First-principles data

Cu2MgGeS2Te2 (C2, No. 5)
functional: r²SCAN
hole mass (harmonic mean over directions): 0.396 m_e

Ga2GeN (P63/mmc), at 3 GPa
functional: GGA-PBEsol
volume: 13.5 Å³/atom

W2MoSe6 (P-6m2, No. 187), at 1.5 GPa
functional: rev-vdW-DF2
hole mass (harmonic mean over directions): 0.939 m_e

HfZrTaO6 (Cmcm)
functional: SevenNet-0 (machine-learned potential)
formation energy: -3.06 eV/atom